Simulation summary

hexagonal GaTe (space group P63/mmc, no. 194) by r2SCAN+rVV10, averaged at 300 K => avg. m_h* 0.30 m_0; vs experimental value: GaTe (monoclinic, C2/m): hole mass 1.34 m_e
Ca(BH4)2 (space group P42/m, no. 84) by HSE06 hybrid DFT => theoretical smallest direct band-gap energy E_g,dir 6.76 eV
LiCa2CuSb4 (space group Pm, no. 6) by r2SCAN+rVV10 => density ρ 5.44 g cm⁻³, decomposition energy (negative if stable) 61 meV/atom, E_coh per atom 3.32 eV/atom, density of states at the Fermi level 0.39 per eV per atom
Ba2HfTe2Se2 (space group Pbam, no. 55) by r2SCAN, of the electrons alone, at long wavelengths => Δn 0.395, refractive index 2.663
MnCu2P2 (space group P-3m1, no. 164) by r2SCAN meta-GGA => E_f -0.2 eV/atom
AcTc4Ge2 (space group Cmmm, no. 65) by anisotropic Eliashberg theory in PBEsol => T_c (aniso. Eliashberg) 1.1 K
Ca2CdSb2 (space group Cmc21, no. 36) by r2SCAN+rVV10 => ε(0) 22
SbOCl (space group P21/c, no. 14) by r2SCAN with independent particles and HSE06's gap, where absorption reaches 1 per μm (remark: by direct transitions alone, 0.21 eV above the indirect gap) => optical absorption edge taken at α = 1 μm⁻¹ 4.43 eV
CuAuI2 (space group I-42d, no. 122) by HSE06 hybrid DFT => theoretical smallest direct band-gap energy E_g,dir 1.52 eV
SrMgIn8 (space group P4/m, no. 83), wavelength: 633, thickness: 10 by DFT (PBEsol) => CIELAB chroma 1, solar absorptance of a flat surface 16 %, T_vis (10 nm film) 15 %, width of the hyperbolic energy window 0.00 eV
NaP5 (space group P21/m, no. 11) by r2SCAN+rVV10 => lowest zone-centre optical mode frequency -32 1/cm, wavenumber of the highest vibrational mode at the Brillouin zone center with TO–LO splitting 513 1/cm
Li2GeTeO6 (space group R3, no. 146) by r2SCAN meta-GGA => electron effective mass m* 0.55 m_0